DFT results

According to HSE06, CO$_2$ (space group C2, No. 5) (-3% (001) biaxial strain, out-of-plane dimension fixed) has a computed VBM–CBM gap of 10.23 eV.